DFT results

| formula | space group | system | method | remark | result |
|---|---|---|---|---|---|
| Ge3Pb | I-42d | - | TM | - | electronic density of states near the Fermi level (within about 0.2 eV) 0.074 states/eV per atom |
| Hf2HgC | Cmcm | - | DFT-PBEsol | - | electronic density of states near the Fermi level (within about 0.2 eV) 0.301 states/eV per atom |
| MgNbNi2 | Fm-3m | - | DFT-PBEsol | - | electronic density of states near the Fermi level (within about 0.2 eV) 0.970 states/eV per atom; average vF 2.799 10⁵ m/s; Hill shear modulus 59.61 GPa; Hill-averaged Young's modulus 159.2 GPa; elastic stiffness constant C11 215.2 GPa; elastic stiffness constant C12 133.4 GPa |
| AuScSn | P-62m | - | hybrid DFT (HSE06) | - | electronic density of states near the Fermi level (within about 0.2 eV) 0.283 states/eV per atom |
| TaAl2 | P6422 | on the lattice of TaRu2 | rev-vdW-DF2 | - | electronic density of states near the Fermi level (within about 0.2 eV) 0.672 states/eV per atom |
| Ba2PtPdPb4 | Amm2 | - | DFT (r2SCAN) | - | electronic density of states near the Fermi level (within about 0.2 eV) 0.357 states/eV per atom |
| MoCo4Al5 | P4/mmm | -1.2% biaxial strain in the (001) plane | WC | - | electronic density of states near the Fermi level (within about 0.2 eV) 0.597 states/eV per atom |
| AuPd3 | Cmmm | - | PBEsol+SOC | - | electronic density of states near the Fermi level (within about 0.2 eV) 1.554 states/eV per atom; average vF 2.591 10⁵ m/s |
| CoGe2V | P4/nmm | +1% (001) biaxial strain, out-of-plane dimension fixed | r2SCAN+SOC | - | electronic density of states near the Fermi level (within about 0.2 eV) 0.720 states/eV per atom |
| B3InNP3 | Pm | under an applied pressure of 9 GPa | DFT (r2SCAN) | - | electronic density of states near the Fermi level (within about 0.2 eV) 0.180 states/eV per atom |
| As4CaGa2Sr2 | C2/m | (001) biaxial strain, ε = -3.6% | DFT-PBEsol | - | electronic density of states near the Fermi level (within about 0.2 eV) 0.066 states/eV per atom; E(ε) − E(0) 18.77 meV per atom; mean biaxial stress (tension positive) -3.542 GPa |
| C2TaTi3Tl2 | P3m1 | - | SCAN | - | electronic density of states near the Fermi level (within about 0.2 eV) 0.364 states/eV per atom |
| A15 AuV3 | - | - | DFT-PBEsol | - | electronic density of states near the Fermi level (within about 0.2 eV) 1.756 states/eV per atom |
| Al2FeOTi4 | P-3m1 | - | DFT (LDA) | - | electronic density of states near the Fermi level (within about 0.2 eV) 0.680 states/eV per atom; maximum spin magnetic moment on a single atom 0.006 Bohr magnetons |
| SiZr2 | I4/mcm | +1.5% strain along [001], no Poisson relaxation | DFT (LDA) | - | electronic density of states near the Fermi level (within about 0.2 eV) 0.594 states/eV per atom |
| TiMoRu2 | P4/mmm | +0.8% biaxial strain in the (100) plane | DFT-PBEsol | doubtful: the average over energy may be far from the value at the Fermi level itself, and can even change the other way | electronic density of states near the Fermi level (within about 0.2 eV) 0.757 states/eV per atom |